We ran HSE06 hybrid DFT on LaAgSn (space group #186) and found that its volume is 27 Å3/atom. We ran r2SCAN meta-GGA on Na2BeGeSe3S (space group #1) (+0.75% biaxial strain in the (001) plane) and found that its total (electronic + ionic) dielectric constant is 9.